[r2SCAN+rVV10] TiNbCN (space group C2/m), (010) surface, 7.7 Å film (remark: doubtful: it includes the strain energy of another functional's geometry): surface energy = 3.41 J/m2
[LDA] InGaSbAs (11-20) surface (space group R3m, no. 160), 10.8 Å thick film (remark: doubtful: it includes the strain energy of another functional's geometry): surface energy = 0.64 J/m2
[PET-MAD-S 1.6 (machine-learned potential)] Ga3As2Sb (space group Imm2), (100) surface, 6.2 Å film: surface energy = 0.65 J/m2
[PBE] Ni3Sn2 (001) surface (space group Pnma, no. 62), 4.1 Å thick film: surface energy = 1.08 J/m2
[PBE] Y2Sc2InN5 (110) surface (space group I4mm, no. 107), 7.0 Å thick film (remark: doubtful: it includes the strain energy of another functional's geometry): surface energy = 0.91 J/m2
[MACE-MPA-0 (machine-learned potential)] beta-Mg2P2O7 (110) surface (space group C2/m, no. 12), 10.0 Å thick film: surface energy = 0.46 J/m2
[AM05] Nb3AsP2 (space group Imm2), (010) surface, 5.1 Å film (remark: doubtful: it includes the strain energy of another functional's geometry): surface energy = 2.71 J/m2
[PBEsol] β-Sn (space group I41/amd), (001) surface, 4.0 Å film: surface energy = 0.59 J/m2; vs experiment: Sn (I41/amd): mean surface energy 0.673 J/m² (at melting point, in vacuum, zero creep)
[PBE] CaGa2As2 (11-20) surface (space group R-3m, no. 166), 6.1 Å thick film: surface energy = 0.74 J/m2
[LDA] TiRuO4 (010) surface (space group Cmmm, no. 65), 13.3 Å thick film (remark: doubtful: it includes the strain energy of another functional's geometry): surface energy = 0.88 J/m2
[PBEsol] B2AsSb (11-20) surface (space group R3m, no. 160), 3.5 Å thick film: surface energy = 1.04 J/m2
[r²SCAN] FeB4 (space group Pnnm), (010) surface, 10.5 Å film (remark: doubtful: it includes the strain energy of another functional's geometry): surface energy = 3.71 J/m2